{"compound": "an O vacancy in a stack of amorphous SiO2 between TaN(001) electrodes with 4.0 more O per nm²", "system": "5.8 Å from the electrode's outer plane at interface 2, in the amorphous SiO2, at a site bonded to 2 Si, 8.0×10¹³ per cm²", "method": "LAK", "remark": "one site in one model; unstable Bader basins", "ΔN_Bader of the electrode due to the defect (positive for electrons gained)": 0.01}
{"compound": "Sc on Hf's site in a stack of monoclinic HfO2(010) between Mo(110) electrodes with 5.6 more O per nm²", "system": "3.2 Å from the electrode's outer plane at interface 1, in the monoclinic HfO2, at a site bonded to 7 O, 9.4×10¹³ per cm²", "method": "r²SCAN", "remark": "one site in one model", "ΔN_Bader of the electrode due to the defect (positive for electrons gained)": -0.37, "nearest-neighbor distance of the Sc atom, to O [Å]": 2.050, "Bader charge of the Sc atom [e]": 2.12}
{"compound": "Si_Hf in a stack of (001)-oriented m-HfO₂ between (001)-oriented TaC electrodes", "system": "3.2 Å from the electrode's outer plane at interface 1, in the monoclinic HfO2, at a site bonded to 1 C + 5 O, 7.5×10¹³ per cm²", "method": "LAK", "remark": "one site in one model; the defect moves or rebonds away from this site; includes another atom's leaving its site", "ΔN_Bader of the electrode due to the defect (positive for electrons gained)": -0.79, "Bader charge of the Si atom [e]": 2.01}
{"compound": "interstitial fluorine in an amorphous Ta₂O₅ stack between TiN(001) electrodes, enriched by 5.2 O per nm²", "system": "at interface 1, 2.0 Å away from the last atomic plane of the electrode, 8.6×10¹³ cm⁻²", "method": "PBEsol", "remark": "one site in one model", "ΔN_Bader of the electrode due to the defect (positive for electrons gained)": -0.44, "Bader charge of the F atom [e]": -0.64}